perovskite CdCsF3, +2% uniaxial strain along [110], other dimensions held by PBEsol => mean distance to the nearest neighbour 2.430 Å, shortest distance from Cs to its first shell of neighbours 3.162 Å, longest distance from Cs to its first shell of neighbours 3.225 Å
InAgSe (P4/mmm) by PBE (remark: doubtful) => density of states within about 0.2 eV of the Fermi level 0.483 states/eV per atom, mean Fermi velocity 5.475 10⁵ m/s
W7Mo (P-4m2), +0.8% uniaxial strain along [001] by PBE => lattice constant a 5.076 Å, lattice constant c 5.105 Å, density 17.45 g/cm³, mean distance to the nearest neighbour 2.616 Å, shortest distance from W to its first shell of neighbours 2.538 Å, longest distance from W to its first shell of neighbours 3.128 Å
intermetallic NiAgCu2 (P2), +3% biaxial strain in the (001) plane by SevenNet-0 (machine-learned potential) => volume 13.6 Å³ per atom